| Crystal | Symmetry | Case | Theory | Remark | Result |
|---|---|---|---|---|---|
| HfPdGeSi | Pmn2$_1$ | - | HISS | - | density of states within about 0.2 eV of the Fermi level 0.277 states/eV per atom |
| Ba2ZnCd3Ge4 | C222 | on the lattice of Ba2MgCd3Ge4 | DFT-HSE06 | doubtful | density of states within about 0.2 eV of the Fermi level 0.243 states/eV per atom |
| CoNiCu | I4mm | - | HISS | - | density of states within about 0.2 eV of the Fermi level 0.318 states/eV per atom; spin polarisation near the Fermi level -41.82 %; largest spin moment on one atom 2.343 μB |
| SrTiPt$_2$Ga | I$\bar{4}$m2 | (001) biaxial strain, ε = -1.5% | r2SCAN-L | - | density of states within about 0.2 eV of the Fermi level 0.992 states/eV per atom; energy relative to the unstrained cell 3.940 meV/atom; mean in-plane stress, positive in tension -1.768 GPa |
| AlB2-type TiB$_2$ | P6/mmm | (10$\bar{1}$0)-plane biaxial strain: +2.4%, cell clamped out of plane | rSCAN | - | density of states within about 0.2 eV of the Fermi level 0.141 states/eV per atom; energy relative to the unstrained cell 20.29 meV/atom; mean in-plane stress, positive in tension 15.19 GPa |
| α-Sn | - | at 2 GPa | MS-B86bl | - | density of states within about 0.2 eV of the Fermi level 0.049 states/eV per atom |
| Mo$_4$W$_3$Al | Pmmm | - | optB86b-vdW | - | density of states within about 0.2 eV of the Fermi level 0.795 states/eV per atom |
| BaCaSb | P4/nmm | - | HSE12s+SOC | - | density of states within about 0.2 eV of the Fermi level 1.418 states/eV per atom |
| GaSb$_2$BAs$_4$ | P3m1 | - | DFT (LDA) | - | density of states within about 0.2 eV of the Fermi level 0.366 states/eV per atom |
| BaCa$_2$LaCu | P4/mmm | - | DFT-HSE06 | - | density of states within about 0.2 eV of the Fermi level 0.926 states/eV per atom |
| BaSrGa4 | P6/mmm | - | rMS-RPBEl | - | density of states within about 0.2 eV of the Fermi level 0.482 states/eV per atom |
| SrLaO4 | Cm | - | DFT-PBEsol | doubtful: the average over energy may be far from the value at the Fermi level itself, and can even change the other way | density of states within about 0.2 eV of the Fermi level 1.115 states/eV per atom |
| Sc2IrCo | Fm-3m | - | DFT (LDA) | - | density of states within about 0.2 eV of the Fermi level 0.403 states/eV per atom; mean Fermi velocity 3.909 10⁵ m/s; largest spin moment on one atom 0.000 μB; spin polarisation near the Fermi level 16.71 % |
| Zr4InSnN2 | P-6m2 | - | vdW-DF3-opt2 | - | density of states within about 0.2 eV of the Fermi level 0.443 states/eV per atom |
| IrPt3 | Pmmm | - | r2SCAN+rVV10 | - | density of states within about 0.2 eV of the Fermi level 1.494 states/eV per atom; mean Fermi velocity 3.169 10⁵ m/s |
| VAg3 | Pm-3m | - | r2SCAN+rVV10 | - | density of states within about 0.2 eV of the Fermi level 0.514 states/eV per atom; mean Fermi velocity 3.843 10⁵ m/s; spin polarisation near the Fermi level 25.44 %; largest spin moment on one atom 2.985 μB |